Crystal & Space group & System & Functional & Remark & Result \\
\hline
W (110), bare & - & inhibitor layer of butyl(dimethylamino)dimethylsilane (bound by SiMe2(nBu)(NMe2) → SiC8H20N* + ½ H2), surface cell area 1.48 nm², 0.7 molecules nm⁻² & r²SCAN+rVV10 & - & work function Φ 3.78 eV \\
bare Ru(0001) following oxygen adsorption, 11.9 × 10¹⁴ cm⁻² O added & - & 0.76 nm² surface cell & r²SCAN+rVV10 & this method missed its lab check on level shifts & work function Φ 6.37 eV; work function change upon surface modification 1.29 eV \\
adsorbed layer of CHC on Si-terminated CoSi$_2$(111) & - & surface cell area 1.12 nm² & rev-vdW-DF2 & - & work function Φ at 0.9 nm⁻² 4.92 eV; Δq$_{Bader}$ per adsorbate (mean, negative for electron gain) at 0.9 nm⁻² -1.49 e; work function Φ at 2.7 nm⁻² 4.56 eV; Δq$_{Bader}$ per adsorbate (mean, negative for electron gain) at 2.7 nm⁻² -1.51 e; work function Φ at 3.6 nm⁻² 4.47 eV; Δq$_{Bader}$ per adsorbate (mean, negative for electron gain) at 3.6 nm⁻² -1.52 e \\
Ta & Im$\bar{3}$m & free-standing (110) slab, 1.4 nm thick,, 6-atomic-layer-thick film & PBEsol on rescaled r²SCAN geometries & this method missed its lab check on elements' work functions & work function 4.81 eV \\
N(CH$_3$)$_2$ adsorbed on Mo(321) & - & surface cell area 1.11 nm² & rev-vdW-DF2 & - & work function Φ at 6.3 nm⁻² 2.81 eV; Δq$_{Bader}$ per adsorbate (mean, negative for electron gain) at 6.3 nm⁻² -0.55 e \\
TiSi & Pnma & freestanding [010]-oriented nanowire, 0.85 nm in diameter,, 14 atoms per unit cell, composition Ti$_7$Si$_7$ & PBEsol on rescaled r²SCAN geometries & this method missed its lab check on elements' work functions & work function 3.87 eV \\
initially bare Ir(111), after adsorbing 7.9 Cl per nm² & - & 0.76 nm² cell & RPBE//r²SCAN+rVV10 & r2SCAN+rVV10 missed its lab check on level shifts & work function Φ 5.69 eV; work function change upon surface modification 0.33 eV \\
AlIr & Pm$\bar{3}$m & free-standing (110) slab, 1.06 nm thick,, 5-atomic-layer-thick film & r2SCAN & this method missed its lab check on elements' work functions & work function 5.11 eV \\
NH$_2$ overlayer on NiSi(111) with both Ni and Si exposed & - & surface cell area 1.16 nm² & rev-vdW-DF2 & - & work function Φ at 0.9 nm⁻² 4.53 eV; Δq$_{Bader}$ per adsorbate (mean, negative for electron gain) at 0.9 nm⁻² -0.72 e; work function Φ at 3.5 nm⁻² 3.60 eV; Δq$_{Bader}$ per adsorbate (mean, negative for electron gain) at 3.5 nm⁻² -0.76 e; work function Φ at 5.2 nm⁻² 3.04 eV; Δq$_{Bader}$ per adsorbate (mean, negative for electron gain) at 5.2 nm⁻² -0.79 e \\
AlPt & P2$_1$3 & free-standing (111) slab, 1.13 nm thick,, Pt-terminated upper face with the next Al layer 0.87 Å below the cut, dissimilar lower face, 16 atomic layers & PBEsol on rescaled r²SCAN geometries & this method missed its lab check on elements' work functions & average work function of the top and bottom surfaces 4.76 eV \\
bare Rh(111) & - & 0.75 nm² cell & RPBE//r²SCAN+rVV10 & r2SCAN+rVV10's magnetism here may be an artefact & work function Φ 4.99 eV \\
pseudomorphic Ni overlayer on Ir(110) & - & 3 ML & r²SCAN+rVV10 & two layers have merged into one denser, buckled layer & work function Φ 4.89 eV; nearest-neighbor distance from the first layer to substrate Ir 2.47 Å; Bader charge per atom in the first layer 0.15 e; size of the outermost atomic layer's Hirshfeld spin moment, per atom 0.93 Bohr magnetons; top-layer d-band centroid relative to the Fermi energy -1.78 eV \\